Calculated properties

1. HoMn4Al8 (space group I4/mmm, no. 139): r2SCAN meta-GGA shear modulus 84.0 GPa, Young's modulus 196 GPa, Poisson ratio 0.16, density 4.99 g/cm³, hydrostatic bulk modulus 96.8 GPa, universal anisotropy index 0.10
2. LiTa2Ru3 (space group P4/mmm, no. 123): r2SCAN meta-GGA resistivity times mean free path along worst axis 18.3 ×10⁻¹⁶ Ω m²